Computed values

Formula & Case & Functional & Remark & Si 2p3/2 core-level binding energy (CLBE, from the surface's pre-adsorption vacuum level, aligned to one measured peak) [eV] & Si 2p3/2 BE shift from the substrate signal [eV] \\
\hline
bare β-Si3N4(0001) & Si atom (in H2ISi; bonded to 2 H and I, and to N of the surface) of reacted SiH2I2 (split into H2ISi (on N and Si) and I (on Si)), coverage 0.67 per nm² & HSE06 ΔSCF on r2SCAN+rVV10 geometries & its lab check passed, but had no case like this; the surface is metastable, as it has a lower form; other products may be lower & 107.35 & 0.54 \\